Q: What does r2SCAN meta-GGA give for vacancy-mediated migration of Si in Mo2C [#60] (substituting for Mo, with an Mo vacancy partner, cell setting a < c < b) (remark: not checked against measurements)?
A: The solute-vacancy binding energy (positive if they attract) is 0.79 eV.

Q: What does r2SCAN meta-GGA give for vacancy-mediated migration of Nb in Ta2C [#164] (substitutional on the Ta site, paired with V_Ta) (remark: not checked against measurements)?
A: The solute-vacancy binding energy (positive if they attract) is 0.06 eV.

Task: estimate the r2SCAN meta-GGA result for vacancy-mediated migration of Cr in NbSi2 [#180] (substitutional on the Nb site, paired with V_Nb) (remark: not checked against measurements).
Answer: solute-vacancy binding energy (positive if they attract) 0.19 eV

Q: What does PBEsol on r2SCAN geometries give for vacancy-mediated migration of Os in NbC [#225] (substitutional on the C site, paired with V_C) (remark: not checked against measurements; the ideal crystal is unstable in this method)?
A: The solute-vacancy binding energy (positive if they attract) is 0.03 eV.

Task: estimate the r2SCAN meta-GGA result for vacancy-mediated migration of Bi in CoSi2 [#225] (substitutional on the Si site, paired with V_Si) (remark: not checked against measurements; the host rearranges differently round the pair and the lone vacancy).
Answer: solute-vacancy binding energy (positive if they attract) 1.41 eV

Task: estimate the RPBE on r2SCAN geometries result for vacancy-mediated migration of Pt in IrSi [#62] (replacing silicon, paired with a silicon vacancy, b the shortest and c the longest axis) (remark: not checked against measurements).
Answer: solute-vacancy binding energy (positive if they attract) 0.49 eV

Task: estimate the RPBE on r2SCAN geometries result for vacancy-mediated migration of Ag in V2AlC [#194] (substitutional on the Al site, paired with V_Al) (remark: not checked against measurements).
Answer: solute-vacancy binding energy (positive if they attract) -0.07 eV

Task: estimate the PBEsol on r2SCAN geometries result for vacancy-mediated migration of Ni in AuAl2 [#225] (substitutional on the Al site, paired with V_Al) (remark: not checked against measurements).
Answer: solute-vacancy binding energy (positive if they attract) 0.30 eV

Task: estimate the optB86b-vdW on r2SCAN geometries result for vacancy-mediated migration of Cd in TaC [#225] (substitutional on the C site, paired with V_C) (remark: not checked against measurements).
Answer: solute-vacancy binding energy (positive if they attract) 0.11 eV

Task: estimate the r2SCAN meta-GGA result for vacancy-mediated migration of Ga in ScAl [#221] (initial configuration Ga on Sc site plus V(Sc), ground-state pair has Ga shifted to the Al site) (remark: not checked against measurements; the host rearranges differently round the pair and the lone vacancy).
Answer: solute-vacancy binding energy (positive if they attract) 0.44 eV

Task: estimate the r2SCAN meta-GGA result for vacancy-mediated migration of Ni in ZrC [#225] (substitutional on the Zr site, paired with V_Zr) (remark: not checked against measurements).
Answer: solute-vacancy binding energy (positive if they attract) 2.71 eV

Task: estimate the r2SCAN meta-GGA result for vacancy-mediated migration of Os in TaN [#187] (substitutional on the N site, paired with V_N) (remark: not checked against measurements; may not be converged with the cell's size).
Answer: solute-vacancy binding energy (positive if they attract) 2.60 eV

Task: estimate the r2SCAN meta-GGA result for Li migration by the vacancy mechanism in NbB2 [P6/mmm] (on Nb's site, paired with a vacancy of Nb) (remark: not checked against measurements; the ideal crystal is unstable in this method).
Answer: solute-vacancy binding energy (positive if they attract) 0.02 eV

Q: What does PBEsol on r2SCAN geometries give for Fe migration by the vacancy mechanism in RuTi [Pm-3m] (on Ti's site, paired with a vacancy of Ti) (remark: not checked against measurements)?
A: The solute-vacancy binding energy (positive if they attract) is -0.18 eV.

Task: estimate the PBEsol on r2SCAN geometries result for vacancy-mediated migration of Na in NiSi2 [#225] (substitutional on the Si site, paired with V_Si) (remark: not checked against measurements).
Answer: solute-vacancy binding energy (positive if they attract) 0.07 eV

Q: What does RPBE on r2SCAN geometries give for Sb migration by the vacancy mechanism in HfN [Fm-3m] (on Hf's site, paired with a vacancy of Hf) (remark: not checked against measurements)?
A: The solute-vacancy binding energy (positive if they attract) is 0.30 eV.

Task: estimate the RPBE on r2SCAN geometries result for vacancy-mediated migration of Fe in TaB2 [#191] (substitutional on the Ta site, paired with V_Ta) (remark: not checked against measurements).
Answer: solute-vacancy binding energy (positive if they attract) -0.09 eV

Task: estimate the r2SCAN meta-GGA result for vacancy-mediated migration of In in Ti2N [#136] (substitutional on the Ti site, paired with V_Ti) (remark: not checked against measurements; the host rearranges differently round the pair and the lone vacancy).
Answer: solute-vacancy binding energy (positive if they attract) 1.11 eV

Q: What does r2SCAN meta-GGA give for vacancy-mediated migration of Nb in IrAl [#221] (substitutional on the Al site, paired with V_Al) (remark: not checked against measurements; the ideal crystal is unstable in this method; may not be converged with the cell's size)?
A: The solute-vacancy binding energy (positive if they attract) is 0.39 eV.

Task: estimate the RPBE on r2SCAN geometries result for vacancy-mediated migration of Na in TiC [#225] (substitutional on the Ti site, paired with V_Ti) (remark: not checked against measurements).
Answer: solute-vacancy binding energy (positive if they attract) 2.21 eV

Task: estimate the optB86b-vdW on r2SCAN geometries result for vacancy-mediated migration of Y in VN [#187] (on the V sublattice, in a pair with one V vacancy) (remark: not checked against measurements; a structure wasn't relaxed in its final electronic state).
Answer: solute-vacancy binding energy (positive if they attract) 1.32 eV

Task: estimate the optB86b-vdW on r2SCAN geometries result for Cd migration by the vacancy mechanism in ZrN [Fm-3m] (on Zr's site, paired with a vacancy of Zr) (remark: not checked against measurements).
Answer: solute-vacancy binding energy (positive if they attract) 0.05 eV

Q: What does r2SCAN meta-GGA give for vacancy-mediated migration of Mn in NbAl3 [#139] (substitutional on the Al site, paired with V_Al) (remark: not checked against measurements)?
A: The solute-vacancy binding energy (positive if they attract) is -0.08 eV.

Task: estimate the PBEsol on r2SCAN geometries result for vacancy-mediated migration of K in MoP [#187] (substitutional on the Mo site, paired with V_Mo) (remark: not checked against measurements; a structure wasn't relaxed in its final electronic state).
Answer: solute-vacancy binding energy (positive if they attract) 0.39 eV